When Cl-precovered Ru(0001) (5.9 Cl per nm²) with adsorbed RuCl2(CO) (lateral cell area: 1.02 nm²) is calculated with RPBE//rev-vdW-DF2 (remark: the same calculation in rev-vdW-DF2 missed its lab check on clean surfaces; an adsorbed state may be short-lived), the formation energy (against Ru(s), CH4(g), H2O(g), HCl(g) and H2(g)) is 2.64 eV and the change in adsorption energy from the clean surface (positive if weaker) is 1.77 eV.